Calculated properties

[HSE] h-BN (P63/mmc), C on B's site next to C on N's site, at the measured lattice, charge +1, spin 1/2, about C2v symmetry, nucleus: B with 2 N at 1.43 Å and 1 C at 1.54 Å, 1.54 Å from the atom with the most spin, mean of 2 alike (remark: in a test radical the isotropic part was over 25% off the all-electron value): principal ¹¹B hyperfine coupling constant of smallest magnitude = -16.3 MHz, principal ¹¹B hyperfine coupling constant with the second-largest absolute value = -18.7 MHz, largest-magnitude principal value of A(¹¹B) = -21.1 MHz, core polarisation term of the ¹¹B isotropic HFCC = 0.82 MHz